First-principles data

With r2SCAN molecular dynamics, we obtain for one impact of a neutral 25 eV Br atom on uncovered (-111) face of HfO2 in the monoclinic phase (perpendicular impact, aimed 0.80 Å laterally from an O atom lying 1.2 Å beneath the top and 1.59 Å from a Hf atom 1.2 Å beneath the top, 0 K slab) (remark: one trajectory, not a mean) a maximum depth d_max of Br below the topmost host atom (negative above it) of 1.15 Å, a closest-approach distance r_min of the projectile to any hafnium atom of 1.92 Å, a closest-approach distance r_min of the projectile to any oxygen atom of 1.77 Å, a highest single-atom oxygen recoil energy in the target of 5.20 eV and a highest single-atom hafnium recoil energy in the target of 4.63 eV.